r2SCAN+rVV10 predicts that orthorhombic KLu2F7 (potassium lutetium fluoride) (Cmmm) has a net magnetic moment of 0.00 μB/atom.